Within GGA-PBEsol, a neutral Mg vacancy in MgZn2S2Se (Cm) (36-atom cell, from the pure elements) is found to have a defect formation energy of 5.27 eV.
Substitutional silver on the platinum site (Ag_{Pt}) in PtMnGe (P-6m2) (1-in-12 replacement) was studied in r²SCAN (remark: doubtful), where its net spin moment of the cell equals 46.62 μB.
Within optB88-vdW, Zr₂HfSSe₃Te₂ (Cm) is found to have a computed band gap of 0.00 eV.
Within r²SCAN, substitutional bromine on the tellurium site (Br_{Te}) (site 2 of 7) in Pd₃HfTe₇Se (P3m1) (1-in-21 replacement) is found to have a density of states within about 0.4 eV of the Fermi level of 0.392 states/eV per atom.
The (101) surface of YB4 (P4/mbm) (3.5 Å film) was studied in HSE12s (remark: doubtful: it includes the strain energy of another functional's geometry), where its surface energy equals 2.49 J/m2.
Within r²SCAN, a (10-10)-oriented Ga₃AuLa₃Ge₂ surface (P-62m) (12.6 Å thick layer) is found to have a surface energy of 0.75 J/m2.
Zn₂AuTi (Fm-3m) was studied in v2-sregTM, where its density of states within about 0.4 eV of the Fermi level equals 0.777 states/eV per atom.
Within PET-OMAD-S (machine-learned potential), Al₅InAs₆ (C2) is found to have a volume of 23.7 Å³/atom.
Within r²SCAN, Ba2V2O7 (C2/m) is found to have a volume of 18.3 Å³/atom.
Ga₃Ag₂Y₂ (C2/m) was studied in GGA-PBEsol, where its elastic Debye temperature equals 303.5 K.
Within HSE06+BSE, a (110)-oriented Al₂CS surface (I-42d) (5.3 Å thick layer) is found to have a binding energy of the lowest direct exciton of 0.867 eV and an energy of the lowest bright exciton of 0.867 eV.
a (11-20)-oriented Au₆SrGe surface (R-3m) (10.3 Å thick layer) was studied in HSE (remark: doubtful: it includes the strain energy of another functional's geometry), where its surface energy equals 0.74 J/m2.
Cd substituting for In (site 3 of 6) in a sheet of In6Ga2TeSe7 (1 in 12) was studied in HSE (remark: doubtful), where its electron affinity equals 5.51 eV.
Within r²SCAN, neutral antisite nickel on the sulfur sublattice (Ni_{S}) in Ni₂FeS₄ (I4₁/amd) (28-atom supercell) (remark: doubtful) is found to have a mean outward shift of the defect site's first shell of neighbours of 0.066 Å and a largest shift of a host atom of 0.142 Å.
Within HSE, ZrNb2Mo2 (Cmcm) is found to have a density of states within about 0.2 eV of the Fermi level of 0.947 states/eV per atom.
Within MACE-MPA-0 (machine-learned potential), Ti3Ir2NiSi3 (P-62m) is found to have a volume of 14.0 Å³/atom.
A film with its surfaces parallel to the (100) planes of MoTa₄ (slab thickness ca. 11 Å, Miller indices {210} in the underlying cubic lattice, Ni substitution at the outermost Ta positions) was studied in HSE, where its density of states within about 0.2 eV of the Fermi level equals 0.725 states/eV per atom.
Neutral nitrogen at an interstitial site (Nᵢ) in Cr₂CaB₆ (Immm) (27-atom supercell) was studied in r²SCAN, where its largest shift of a host atom equals 0.257 Å.
Substitutional lead on the cobalt site (Pb_{Co}) in cubic Laves phase Co₂Ti (1-in-16 replacement) was studied in HSE (remark: doubtful: the cells may be in different spin or electronic states, so their differences needn't come from the stated change), where its density of states within about 0.4 eV of the Fermi level equals 0.472 states/eV per atom.
A neutral native lanthanum interstitial (Laᵢ) in Bi₉La₂Sr (P4/mmm) (supercell size: 24 atoms, reference: pure elements) was studied in DFT-LDA (remark: doubtful: it includes the strain energy of another functional's geometry), where its defect formation energy equals -0.17 eV.
a (100)-oriented Zn₂AuMg surface (I4/mmm) (10.1 Å thick layer) was studied in mBEEF (remark: doubtful), where its work function equals 4.28 eV.
Within PBEsol+D3(BJ), a (010)-oriented surface of imiterite (HgAg₂S₂) (P2₁/c) (15.7 Å thick layer) is found to have an ionization energy of 5.30 eV.
Neutral antisite magnesium on the scandium sublattice (Mg_{Sc}) in InSc₂Mg (Fm-3m) (32-atom supercell) was studied in r2SCAN+D3(BJ)-ATM, where its density of states within about 0.4 eV of the Fermi level equals 0.709 states/eV per atom.
Within r2SCAN+rVV10, substitutional cobalt on the ruthenium site (Co_{Ru}) in Al₄CuRu (I4/mmm) (1-in-4 replacement) is found to have a density of states within about 0.4 eV of the Fermi level of 0.436 states/eV per atom.